Computed values

Q: What does HSE give for the TiV (001) surface (space group P4/nmm, tetragonal) (19.3 Å film)?
A: The calculated energy gap is 0.00 eV.

Task: estimate the RS-DDH result for Si substituting for P in MgCdGe2P4 (space group I-4) (1 in 16).
Answer: calculated widest gap in the density of states around EF 0.938 eV, calculated energy gap between occupied and unoccupied states 0.700 eV, net spin magnetic moment per cell 1 μB and largest on-site spin moment 0.201 μB

Q: What does GFN1-xTB (tight binding) give for Si11C3 (space group Cm, monoclinic)?
A: The density of states within about 0.4 eV of the Fermi energy is 0.102 states/eV per atom.

Task: estimate the HSE result for the (10-10) surface of Mg2ScPd2 (space group P-3m1) (11.7 Å film) (remark: doubtful: it includes the strain energy of another functional's geometry).
Answer: γ_surf 1.20 J/m²